Calculated properties

crystal	system	theory	remark	result
H-decorated O vacancy close to the interface of HfO2 on Si(001)	0.3 Å into the amorphous HfO2 from interface 1, the upper (001) face of Si against HfO2	HSE06	one site in one model; the defect moves or rebonds away from this site; a nearby site is lower; the passivant doesn't stay bonded at the defect; includes a wider rearrangement of the stack; not checked against measurements	passivation reaction energy referenced to molecular H2 (EF at Si mid-gap, negative = exothermic) -0.84 eV
gas-phase reaction ScCl3(C2H4) → ScCl3 + C2H4	-	a collision-limit estimate on CCSD(T)//PBE0-D3(BJ)	not checked against measurements	maximum possible log10 k∞ at 200 °C, k∞ in s⁻¹ 7.4; maximum possible log10 k∞ at 300 °C, k∞ in s⁻¹ 9.0; maximum possible log10 k∞ at 400 °C, k∞ in s⁻¹ 10.2
dissociative electron attachment to gas-phase SeH(SiH3) producing SeH⁻ and SiH3	-	PBE0-D3(BJ)//ωB97X-D3(BJ)	not checked against measurements	thermodynamic energy threshold E_thr at 0 K 1.09 eV
α-cristobalite SiO2(101) with 4.9 Si-H per nm²	recoil ejection of SiH from the surface, kick along the outward normal to the group SiH as a whole, which has 3 Si-O bonds to the surface and whose Si lies 1.35 Å below the highest atom, 1.63 nm² cell at 0 K, one trajectory after a recoil of 23.13 eV	r2SCAN molecular dynamics	-	sphere-integrated magnetic moment on the SiH fragment after 4.42 fs 0.00 μB; sphere-integrated magnetic moment on the SiH fragment after 9.01 fs 0.00 μB; sphere-integrated magnetic moment on the SiH fragment after 14.61 fs 0.27 μB; sphere-integrated magnetic moment on the SiH fragment after 21.82 fs 0.16 μB; sphere-integrated magnetic moment on the SiH fragment after 30.76 fs 0.00 μB; sphere-integrated magnetic moment on the SiH fragment after 42.21 fs 0.00 μB
SiCl4 on clean Pd(111)	molecular adsorption, coverage 0.95 nm⁻²	vdW-DF2	at best metastable, as a reacted form is lower in r2SCAN+rVV10	shortest bond length between an Si atom of the adsorbate and an Pd atom of the surface 2.45 angstrom
gas-phase dissociation tBu-dad → (CH3)3CNCHCHNC(CH2)(CH3)2 + H	parent molecule: 1,4-di-tert-butyl-1,4-diazabutadiene	B2GP-PLYP-D3(BJ)//ωB97X-D3(BJ)	not checked against measurements	ΔE_diss(0 K) 4.25 eV
C2H4 adsorbed on Si-terminated C49-TiSi2(021) (axes a < c < b)	-	RPBE//rev-vdW-DF2	the same calculation in rev-vdW-DF2 missed its lab check on binding energies	ΔG_ads (harmonic approximation, 200 °C, 10 Pa) 0.72 eV; ΔG_ads (harmonic approximation, 300 °C, 10 Pa) 0.98 eV; ΔG_ads (harmonic approximation, 400 °C, 10 Pa) 1.23 eV
dissociative attachment of a free electron to TiBr2 (gas phase, products TiBr⁻ and Br)	-	ωB97M-V//ωB97X-D3(BJ)	not checked against measurements	thermodynamic energy threshold E_thr at 0 K 3.07 eV